DFT results

## GaAlNAs in P3m1, trigonal, P = 3 GPa
PBEsol results
remark: doubtful
c-axis resistivity–mean free path product: 75.97 10⁻¹⁶ Ω m²

## Zr$_2$TiCo$_6$Sn$_3$ in Immm, orthorhombic
r²SCAN+rVV10 results
heat of formation: -0.43 eV/atom

## MgLaYAl in F-43m, cubic
HISS results
remark: without LO-TO splitting
highest-frequency Γ mode without LO–TO splitting: 225 1/cm

## NaIn$_2$I$_3$ in Immm, orthorhombic, -1.5% (010) biaxial strain
MACE-MPA-0 (machine-learned potential) results
volume: 40.2 Å³ per atom

## BeTe in F-43m, +2.4% biaxial strain in the (110) plane, other dimensions held
WC results
theoretical minimum direct energy gap: 3.244 eV
experimental value: unstrained BeTe (F-43m): smallest direct gap = 4.2 eV

## Hf$_2$Ta$_2$CN$_3$ in P3m1, trigonal, in the Hf$_2$Zr$_2$CN$_3$ lattice
optB88-vdW results
DOS near E$_F$ (about ±0.2 eV): 0.392 states/eV per atom

## Sr$_3$N$_2$ in P-3m1, trigonal
HSE06 results
remark: without LO-TO splitting
highest-frequency Γ mode without LO–TO splitting: 389 1/cm

## Cr4Ru in I4/m, +2% biaxial strain in the (001) plane
r²SCAN results
DOS near E$_F$ (about ±0.2 eV): 1.094 states/eV per atom
strain energy: 15.07 meV/atom
mean in-plane stress σ$_∥$ (positive = tensile): 9.850 GPa

## ordered Mg$_{0.25}$Zn$_{0.75}$Se$_{0.5}$Te$_{0.5}$ in P3m1, trigonal
GW (G₀W₀@HSE06) results
theoretical minimum direct energy gap: 1.946 eV

## VW2N3 in Cm
PBEsol results
lowest optical-branch frequency at the BZ center (negative for an imaginary mode): 154.7 1/cm
λ: 0.661
average distance an electron travels between collisions at 300 K: 4.703 nm

## Y2WN4 in Fddd, on the lattice of La2WN4
PBEsol results
theoretical minimum direct energy gap: 1.193 eV

## ordered Al$_{0.25}$Ga$_{0.75}$N in Amm2, orthorhombic
r²SCAN results
heat of formation: -0.84 eV/atom

## ordered SiS$_{0.5}$Te$_{0.5}$Se in Cm, monoclinic
LDA results
remark: doubtful: it relaxed to a cell whose proportions differ from the given one's by over 8%
heat of formation: -0.34 eV/atom

## Li$_2$CaLa$_3$Co$_3$Cu$_3$ in C2, monoclinic
LDA results
remark: doubtful: it includes the strain energy of another functional's geometry
CaLaCoCu–LiLaCoCu mixing energy (Amm2 endmembers as reference): 6.524 meV/atom

## NiAl$_4$Si in P4/mmm, tetragonal
PET-OMat-S (machine-learned potential) results
arithmetic mean of the Voigt and Reuss shear moduli: 39.27 GPa
Young's modulus (Voigt–Reuss–Hill average): 103.1 GPa
C11: 146.2 GPa
C12: 69.79 GPa
C13: 66.02 GPa
C33: 131.6 GPa

## Sc$_2$RuPd in P4/mmm, tetragonal, in the Sc$_2$RuNi lattice
WC results
remark: doubtful
mean Fermi velocity ⟨v$_F$⟩: 4.764 10⁵ m/s